First-principles data

CrTaTe4 (space group C2/m) by r2SCAN+rVV10 -> calculated VBM–CBM gap 0.00 eV
MgCdPu2O8 (space group Cmmm) by HSE06 -> calculated VBM–CBM gap 2.42 eV
Ca3NiZn (space group C2/m) by r2SCAN -> calculated VBM–CBM gap 0.00 eV
PdRh2Te4 (space group C2/m) by HSE06 -> calculated VBM–CBM gap 0.00 eV
MgPd6Pt5 (space group Cmmm) by r2SCAN -> calculated VBM–CBM gap 0.00 eV
AcBi2O4At (space group P4/mmm) by HSE06 -> calculated VBM–CBM gap 1.07 eV
Tl3Sm2BiSe6 (space group C2/m) by r2SCAN+rVV10 (remark: 4f levels left out) -> calculated VBM–CBM gap 0.96 eV
C10H4O2S4 (space group P-1) by HSE06 -> calculated VBM–CBM gap 1.79 eV